At the r²SCAN+rVV10 level, In3Au2 in C2/m (remark: doubtful: it includes the strain energy of another functional's geometry) shows a ΔE_f of -0.17 eV/atom.

According to PET-OMat-S (machine-learned potential), Al2GaAsSb2 in Pm has a ΔE_f of -0.22 eV/atom.

At the LDA level, VAlO3 in R3c shows a ΔE_f of -2.89 eV/atom.

At the GGA-PBEsol level, PbGe2SeTe2 in P3m1 shows a ΔE_f of -0.22 eV/atom.

According to PET-MAD-S 1.6 (machine-learned potential), SnPF in P3m1 (remark: doubtful: it includes the strain energy of another functional's geometry) has a ΔE_f of -0.71 eV/atom.

According to GGA-PBE, Ni3Fe6BaAs5 in P6_3/mmc has a ΔE_f of -0.30 eV/atom.

At the GGA-PBEsol level, NbAl in Cmmm shows a ΔE_f of -0.27 eV/atom.

At the GGA-PBEsol level, NaLiSc2Hf4O12 in Pm shows a ΔE_f of -3.36 eV/atom.

At the SevenNet-l3i5+D3(BJ) (machine-learned potential) level, AlB3N4 in P-6m2 shows a ΔE_f of -0.61 eV/atom.

At the GGA-PBEsol level, Ga3PAsSb in Cm shows a ΔE_f of -0.25 eV/atom.

According to optB88-vdW, 12R-PbI2 in R-3m has a ΔE_f of -1.12 eV/atom. In the lab, PbI2 (CdI2 type, P-3m1) shows a formation enthalpy of -41.92 kcal/mol (298 K).

According to LDA, wolframite InTaO4 in P2/c (remark: doubtful: it includes the strain energy of another functional's geometry) has a ΔE_f of -2.70 eV/atom.